Crystal & Space group & System & Method & Volume [Å³/atom] \\
\hline
Cd3Zn2Se2Te3 & R3m & -0.75% biaxial strain in the (0001) plane & HSE06 & 29.9 \\